Calculated properties

formula  symmetry  case  theory  remark  result
NaY(PO4)F  C2/m  S on F's site  r2SCAN with HSE06 band edges  further charges may be stable  transition level above valence band (0/-1) 3.32 eV; transition level below conduction band (0/-1) 4.20 eV
cadmoselite (cadmium(II) selenide)  -  Li at the Cd position (Li_Cd)  DD-RSH-CAM  further charges may be stable  transition level above valence band (+1/-1) 0.43 eV; transition level below conduction band (+1/-1) 1.68 eV